DFT results

* BiScSnO5 (P2_12_12_1, orthorhombic): r2SCAN+rVV10 mass density 7.35 g/cm³, signed distance to the hull of all other phases (positive above) 16 meV per atom, cohesive energy (E_coh) 5.44 eV atom⁻¹
* RbTiTe2 (R-3m, rhombohedral), (11-20) facet: DFT (r2SCAN) specific surface energy 0.24 J m⁻²
* LaSc3Si3 (Cc, monoclinic): DFT (r2SCAN) (remark: the magnetic order is undecided) magnetic moment per atom 0.06 Bohr magnetons per atom
* TiGaSn (Fddd, orthorhombic): DFT (r2SCAN) ΔHf -0.14 eV atom⁻¹
* Tb3FeCr2Te4 (P4mm, tetragonal): DFT (r2SCAN) ΔHf -0.74 eV atom⁻¹
* MgCdO2 (I4_1/amd, tetragonal): DFT (r2SCAN) mean atomic volume 11.4 Å3/atom
* Y2Be2ZrO7 (P-42_1m, tetragonal): DFT (r2SCAN) mass density 4.69 g/cm³, signed distance to the hull of all other phases (positive above) 139 meV per atom, cohesive energy (E_coh) 6.87 eV atom⁻¹
* BaMoO3F2 (P-1, triclinic), gap: HSE06, wavelength: 204, thickness: 500: r2SCAN with independent particles and HSE06's gap, at long wavelengths independent-particle refractive index in the long-wavelength limit 1.81, long-wavelength birefringence in the independent-particle approximation 0.211
* MgTa2Mn (I4/mmm, tetragonal): DFT (r2SCAN) ΔHf 0.25 eV atom⁻¹
* CeSm2Ru2 (C2/c, monoclinic), (11-2) facet: DFT (r2SCAN) specific surface energy 1.11 J m⁻²
* CrMoF7 (C222_1, orthorhombic): r2SCAN+U+rVV10 ΔHf -2.82 eV atom⁻¹
* Zr2TiB2 (P4/mbm, tetragonal): DFT (r2SCAN) modulus of rigidity (G) 111 GPa, elastic modulus 271 GPa
* K2CaSc2Te5 (R3m, rhombohedral): DFT (r2SCAN) (remark: the crystal is unstable) reaction energy for loss of solid Te 2.50 eV per Te atom
* AlB2P3 (Imm2, orthorhombic): DFT (r2SCAN) ΔHf -0.38 eV atom⁻¹
* Co2SbTe (P-6m2, hexagonal), (10-11) facet: DFT (r2SCAN) specific surface energy 0.79 J m⁻²
* CoPd5Pb2Bi2Se4 (C2, monoclinic): DFT (PBEsol) mean atomic volume 20.9 Å3/atom